Computed values

TiN(001)/a-HfO₂/TiN(001) stack with 5.2 additional O atoms per nm², IF2 by r2SCAN (remark: one small model of the interface) -> density per area of N–Hf bonds joining the electrode to the oxide 3.4 per nm², arithmetic mean of the N-Hf bond lengths linking the electrode to the oxide 2.70 angstrom, density per area of Ti–O bonds joining the electrode to the oxide 13.7 per nm², arithmetic mean of the Ti-O bond lengths linking the electrode to the oxide 1.89 angstrom